Simulation summary

Neutral interstitial oxygen in Hf8C4N3 in No. 12 (30-atom supercell, referenced to the pure elements) was studied in GGA-PBEsol, where its E_f equals -5.0 eV.
Within r2SCAN meta-GGA, CuRh3 in No. 187 is found to have an a-axis lattice constant of 2.675 Å and a c lattice constant of 8.609 Å.
Within r2SCAN meta-GGA, a hafnium-on-titanium substitution in SnTaTi2 in No. 131 (1 of 16 replaced) is found to have an a-axis lattice constant of 5.245 Å, a c lattice constant of 5.307 Å, an average bond length at the dopant site (14 nearest neighbors) of 3.087 Å and a lattice volume change on a per-atom basis of 0.802 %.
CoRh2Se6 in No. 12 was studied in HSE06 hybrid DFT, where its density of electronic states g(E) within roughly 0.2 eV on either side of the Fermi level equals 0.195 states/eV per atom.
Within GGA-PBEsol, Zn substituting for Ge in Mg2Co2Ge in C2/m (1 in 6) is found to have a ΔE_sub of 0.7 eV.
Within RS-DDH, a neutral Ag-on-La antisite (site 2 of 2) in La5AgS8 in I-4 (28-atom cell) is found to have a calculated largest energy gap near the Fermi level of 1.574 eV.
A (100) slab of AlPt2 (around 11 Å in thickness) was studied in rev-vdW-DF2, where its density of electronic states g(E) within roughly 0.2 eV on either side of the Fermi level equals 0.413 states/eV per atom.
The (1 1 0) surface of Zn4AuPd3 in No. 123 (slab thickness = 10.2 Å) was studied in HSE06 hybrid DFT (remark: doubtful: it includes the strain energy of another functional's geometry), where its specific surface energy equals 1.2 J/m^2.
The (1 0 0) surface of AlZnZr2 in No. 139 (slab thickness = 8.6 Å) was studied in HISS, where its density of electronic states g(E) within roughly 0.2 eV on either side of the Fermi level equals 0.735 states/eV per atom.
Hf7TiSn4 in C2/m was studied in r2SCAN meta-GGA, where its avg. distance from Ti to its 11 NNs equals 3.160 Å and its avg. distance from Hf to its 11 NNs equals 3.116 Å.
Within HSE06 hybrid DFT, an indium-on-palladium substitution in Ni7Pd2Fe in No. 10 (1 of 6 replaced) is found to have a density of electronic states g(E) within roughly 0.4 eV on either side of the Fermi level of 0.303 states/eV per atom, a DOS spin polarization near EF of -29.22 % and a max. atomic spin moment ms of 3.447 μB.
Within HSE06 hybrid DFT, the (0 0 1) surface of In9Rh2 in No. 14 (slab thickness = 14.5 Å) is found to have a calculated bandgap energy of 0.0 eV.
Within HSE06 hybrid DFT, the (110) surface of WNi3Zn2 in P4/mmm (11.3 Å film) is found to have a density of electronic states g(E) within roughly 0.2 eV on either side of the Fermi level of 0.351 states/eV per atom.
A neutral palladium vacancy (6-fold site) in Pd4LaB in No. 191 (calculated in a cell of 36 atoms) was studied in r2SCAN meta-GGA, where its average outward displacement of the defect's nearest neighbors equals -0.013 Å and its largest displacement of a host atom equals 0.043 Å.
Within HSE06 hybrid DFT, the (11-20) surface of AuCa2O2Br in No. 166 (slab thickness = 5.7 Å) is found to have a calculated smallest direct gap of 3.361 eV.
Within HSE06 hybrid DFT, Pb substituting for Zn in ZnO in F-43m (6.25% Pb) is found to have an a-axis lattice constant of 4.625 Å, an average bond length at the dopant site (4 nearest neighbors) of 2.309 Å and a lattice volume change on a per-atom basis of 3.655 %.
Within r2SCAN meta-GGA, Mo4W5 in No. 139 is found to have a density of electronic states g(E) within roughly 0.2 eV on either side of the Fermi level of 0.474 states/eV per atom.
A neutral Cu interstitial in SrMgCu10 in Pmmm (24-atom cell, from the pure elements) was studied in HSE06 hybrid DFT (remark: doubtful: it includes the strain energy of another functional's geometry), where its E_f equals 0.3 eV.
Within mBEEF, the (1 0 0) surface of ZnCuMg4 in No. 97 (slab thickness = 6.5 Å) is found to have an electron work function of 3.5 eV.
A titanium-on-zirconium substitution in ZnCoZr2 in No. 123 (1 of 16 replaced) was studied in MACE-MPA-0 (machine-learned potential), where its ΔE_sub equals -0.2 eV.
Si substituting for Sb (site 4 of 4) in Ga3Al5As4Sb4 in R3m (1 in 12) was studied in HISS, where its calculated largest energy gap near the Fermi level equals 0.726 eV and its calculated E_gap (HOMO-LUMO) equals 0.000 eV.
Within EAM (force field), Cu3AgCo2 in No. 156 is found to have an elastic modulus C44 of 25.20 GPa and a Poisson's ratio (Voigt–Reuss–Hill average) of 0.380.
Ta16V2N9 in C2/m (middle pair) was studied in BEEF-vdW (remark: doubtful: it includes the strain energy of another functional's geometry), where its E(pair) − E(isolated defects) equals -0.011 eV.
A neutral hafnium antisite on the platinum site (site 1 of 5) in Pt14HfMg in No. 123 (32-atom supercell, referenced to the pure elements) was studied in r2SCAN meta-GGA, where its E_f equals -4.2 eV.
A potassium-on-calcium substitution in fluorite calcium difluoride (25% K doping) was studied in MN15-L, where its net spin magnetisation per cell equals 1 μB and its max. atomic spin moment ms equals 0.124 μB.
Within r2SCAN-L, a neutral Y vacancy (next to 1 P, 2 Pt and 3 Se) in Y8Pt3PSe4 in R-3m (32-atom cell, from the pure elements) (remark: doubtful: it includes the strain energy of another functional's geometry) is found to have an E_f of 2.6 eV.
Within optPBE-vdW, Al8C3N4 in No. 166 is found to have a density of electronic states g(E) within roughly 0.4 eV on either side of the Fermi level of 0.086 states/eV per atom.
A cadmium-on-aluminum substitution in AlSr3O4F in No. 140 (1 of 4 replaced) was studied in GGA-PBEsol, where its calculated largest energy gap near the Fermi level equals 3.480 eV and its calculated E_gap (HOMO-LUMO) equals 0.146 eV.
Within vdW-DF3-opt1, In2CuCa in No. 63 (remark: doubtful: it includes the strain energy of another functional's geometry) is found to have a ΔHf of -0.4 eV/atom.
Within r2SCAN meta-GGA, the (1 1 0) surface of Rh5Ir3 in No. 123 (slab thickness = 7.6 Å) is found to have a specific surface energy of 2.9 J/m^2.
Within OFR2, InTi3N in No. 12 (remark: doubtful: it includes the strain energy of another functional's geometry) is found to have a ΔHf of -1.0 eV/atom.
Within GGA-PBEsol, the (10-10) surface of Mg2NiSi in P63/mmc (3.5 Å film) is found to have an electron work function of 2.7 eV.